Simulation summary

We ran r2SCAN with semicore states on an O atom (bonded to 2 In and 1 Ga at 1.80 to 2.32 Å) in amorphous indium gallium oxide with an atomic In:Ga ratio of 2:1 (pristine structure from quench run 3) (remark: such values missed their lab check; a learned potential made the glass) and found that its NQCC C_Q for ¹⁷O is 4.56 MHz.
We ran r2SCAN with semicore states on an O atom (bonded to 2 In and 2 Zn at 1.96 to 2.35 Å) in a-In–Ga–Zn–O with cation ratio In:Ga:Zn = 5:1:6 (pristine structure from quench run 5) (remark: such values missed their lab check; a learned potential made the glass) and found that its NQCC C_Q for ¹⁷O is 2.50 MHz.
When an O atom (bonded to 1 Ga and 2 Zn; 3.57 Å from the defect) at an O vacancy holding one H (charge -1; as H on metal; the missing O was bonded to 1 In, 1 Ga and 1 Zn; nearest metals Zn at 2.2 Å, Ga at 2.2 Å, In at 2.5 Å, Ga at 2.8 Å and Zn at 3.1 Å) in amorphous In-Ga-Zn oxide (In:Ga:Zn = 1:4:1) is calculated with HSE06 on r2SCAN geometries (remark: such values missed their lab check; a learned potential made the glass; it may ionize in a larger cell; metals trap two of the electrons, and in HSE06 such forms are almost never as stable as charge +1; the sign means little, as η is near 1), the NQCC C_Q for ¹⁷O is -3.54 MHz.
We ran HSE06 on r2SCAN geometries on an O atom (bonded to 2 In, 1 Ga and 1 Zn; 3.59 Å from the defect) at an O vacancy holding two H (charge +2; as one H on metal and a hydroxyl; the missing O was bonded to 3 In and 1 Zn; nearest metals In at 2.1 Å, In at 2.2 Å, Zn at 2.7 Å, In at 2.7 Å and Zn at 2.9 Å) in a-In–Ga–Zn–O with cation ratio In:Ga:Zn = 3:1:1 (remark: such values missed their lab check; a learned potential made the glass) and found that its NQCC C_Q for ¹⁷O is 2.16 MHz.
We ran LAK on r2SCAN geometries on an O atom (bonded to 2 Ga and 1 Zn; 3.52 Å from the defect) at an O vacancy (charge +2; the missing O was bonded to 3 Ga; nearest metals Ga at 2.7 Å, Ga at 2.7 Å, Ga at 3.3 Å, Zn at 3.3 Å and Ga at 3.3 Å) in amorphous gallium zinc oxide with an atomic Ga:Zn ratio of 2:1 (remark: such values missed their lab check; a learned potential made the glass) and found that its NQCC C_Q for ¹⁷O is 4.66 MHz.
When an O atom (bonded to 3 Ga at 1.86 to 1.89 Å) in a-Ga2O3 (pristine structure from quench run 7) is calculated with LAK on r2SCAN geometries (remark: such values missed their lab check; a learned potential made the glass), the NQCC C_Q for ¹⁷O is 5.00 MHz.
When an O atom (bonded to 2 Ga and 1 Zn; 2.70 Å from the defect) at an O vacancy holding one H (charge +1; as H on metal; the missing O was bonded to 1 In and 2 Zn; nearest metals Zn at 1.9 Å, In at 1.9 Å, Zn at 1.9 Å, Ga at 3.5 Å and Ga at 3.7 Å) in a-In–Ga–Zn–O with cation ratio In:Ga:Zn = 1:2:1 is calculated with HSE06 on r2SCAN geometries (remark: such values missed their lab check; a learned potential made the glass; includes a lasting rearrangement of the glass), the NQCC C_Q for ¹⁷O is 5.80 MHz.
We ran LAK on r2SCAN geometries on an O atom (bonded to 3 In at 2.03 to 2.18 Å) in amorphous indium zinc oxide with an atomic In:Zn ratio of 2:1 (pristine structure from quench run 5) (remark: such values missed their lab check; a learned potential made the glass) and found that its NQCC C_Q for ¹⁷O is 2.35 MHz.